According to PET-OMat-S (machine-learned potential), tetragonal Pt1 Zn3 (P4/mmm) has a softest optical mode frequency at q = 0 (negative if unstable) of 77.55 1/cm.
According to DFT (r2SCAN), monoclinic Nb1 Ni2 O7 P1 (Cm) (remark: not the ground state) has a softest optical mode frequency at q = 0 (negative if unstable) of 93.10 1/cm.